Calculated properties

Compound  Symmetry  Case  Functional  Result
Al₃CrLa₂  P6₃/mmc, hexagonal  (101̄0) surface plane, 4.9 Å film  PBEsol  DOS within ~0.2 eV of EF 0.835 states/eV per atom; spin polarization near the Fermi level 19.07 %; largest atomic spin magnetic moment 3.121 μB
Au₄Ta  I4/mmm, tetragonal  (110) surface plane, 6.2 Å film  HSE12s  DOS within ~0.2 eV of EF 0.411 states/eV per atom
Pt₃Mg  Pm3̄m, cubic  -  LDA  DOS within ~0.2 eV of EF 0.904 states/eV per atom; average vF 4.361 10⁵ m/s
indium(I) selenide  Cmcm, orthorhombic  (001) surface plane, 9.0 Å film  SOGGA  DOS within ~0.2 eV of EF 0.361 states/eV per atom